GaAl2BP4 (P3m1) (+1.5% biaxial strain in the (0001) plane, other dimensions held) was studied in GFN1-xTB (tight binding), where its energy relative to the unstrained structure equals 5.206 meV atom⁻¹ and its direction-averaged in-plane stress σ_ip (positive for tension) equals 2.767 GPa. Within PET-OMat-S (machine-learned potential), In4AsP3 (Pm-3m) (-1% uniaxial deformation along [110]) is found to have an energy relative to the unstrained structure of 0.492 meV atom⁻¹ and a uniaxial stress (+ tensile, − compressive) of -0.730 GPa. SiC (P-6m2) (+1% uniaxial strain along [11-20], other dimensions held) was studied in vdW-DF3-opt1, where its energy relative to the unstrained structure equals 2.094 meV atom⁻¹ and its uniaxial stress (+ tensile, − compressive) equals 5.120 GPa. Within PET-MAD-S 1.6 (machine-learned potential), Ca2SnO4 (Pbam) (biaxially strained by -1.5% in the (001) plane) is found to have an energy relative to the unstrained structure of 4.777 meV atom⁻¹ and a direction-averaged in-plane stress σ_ip (positive for tension) of -3.978 GPa. Within SCAN+rVV10, H2HgNCl (Pmma) (-1% uniaxial deformation along [010]) is found to have an energy relative to the unstrained structure of 0.135 meV atom⁻¹ and a uniaxial stress (+ tensile, − compressive) of -0.197 GPa. Within DFT (r2SCAN), GaAl2As3 (P3m1) (biaxially strained by -1% in the (10-10) plane) is found to have an energy relative to the unstrained structure of 2.411 meV atom⁻¹ and a direction-averaged in-plane stress σ_ip (positive for tension) of -1.623 GPa. Within GAM, PbSnSSe (P2/m) (-0.5% uniaxial deformation along [100]) is found to have an energy relative to the unstrained structure of 0.153 meV atom⁻¹ and a uniaxial stress (+ tensile, − compressive) of -0.292 GPa. Ti4RhPd (P4/mmm) (biaxially strained by -1% in the (001) plane) was studied in PET-OMat-S (machine-learned potential), where its energy relative to the unstrained structure equals 1.721 meV atom⁻¹ and its direction-averaged in-plane stress σ_ip (positive for tension) equals -1.675 GPa.